Computed values

With r2SCAN, we obtain for ThCu₄Zn in P6₃mc a D_calc of 9.89 g/cm^3, an atomization energy per atom of 4.00 eV/atom and an electronic DOS g(E_F) of 0.111 per eV per atom.

With RPA, on RPBE's structures, we obtain for the (0001) surface plane of ThPd₃ in P6₃/mmc a hydrogen adsorption energy in the random phase approximation of -0.59 eV, a CO adsorption energy E_ads calculated within the random-phase approximation (RPA) of -0.60 eV and an adsorption energy difference (H minus CO) in the random phase approximation of 0.01 eV.

With r2SCAN+U, we obtain for Ca₂Fe₂O₅ in R3̄m a calculated band-gap energy of 1.92 eV.

With r2SCAN, we obtain for Pr₂MgO₄ in I4/mmm a D_calc of 6.13 g/cm^3.

Calculations on Pr₂SeS₂ in Pnma with r2SCAN+rVV10 yield a D_calc of 5.62 g/cm^3 and an energy relative to competing phases of -9 meV/atom.

Calculations on Pd₃Au₃Hg₂Cd₅ in C2/m with r2SCAN yield a volume per atom of 18.5 Å³/atom.

Calculations on SnSe₂ in P4₂/nmc with r2SCAN+rVV10 yield a D_calc of 5.22 g/cm^3, an energy relative to competing phases of 67 meV/atom and an atomization energy per atom of 3.33 eV/atom. In the lab, SnSe2 (P-3m1) shows a cohesive energy of 3.03 eV per atom (heats of formation). In the lab, SnSe2 (trigonal, P-3m1) shows a density of 6.01 g/cm³.

With r2SCAN, we obtain for CdAl₂GeAs₄ in I4̄2m a net magnetization of 0.00 Bohr magnetons per atom.

With r2SCAN+rVV10, we obtain for HgInAs2 in P-4m2 an E_f of 0.00 eV/atom.

With G0W0 from r2SCAN (with r2SCAN's spin-orbit coupling added), we obtain for TeSe₂ in C2 a calculated G0W0+SOC direct band gap of 1.13 eV and a calculated offset of the smallest direct gap above the band gap in G0W0 with SOC of 0.05 eV.

With r2SCAN+U, we obtain for Sr₂IrVO₆ in I4/m a volume per atom of 11.7 Å³/atom.

With r2SCAN, we obtain for RbHf7N8 in P-6m2 an area fraction of the dominant facet family in the Wulff shape of 67 % and an elongation of the equilibrium morphology of 1.

Calculations on Mg10Zn10W6ON24Te in P3 with r2SCAN yield an E_f of -0.78 eV/atom.

Calculations on the (0 1 2) surface plane of Cu₇S₄ in P1 with r2SCAN (remark: perhaps lowered by a distortion) yield a surface energy σ of 0.31 J m⁻².

Calculations on V₃Cu₄ in I4/mmm with r2SCAN yield a D_calc of 7.73 g/cm^3, an energy relative to competing phases of 27 meV/atom, an atomization energy per atom of 4.20 eV/atom and an electronic DOS g(E_F) of 0.50 per eV per atom.

Calculations on Be₄Si₄SbAs₇ in P1 with r2SCAN yield a D_calc of 4.20 g/cm^3, an energy relative to competing phases of 33 meV/atom and an atomization energy per atom of 3.75 eV/atom.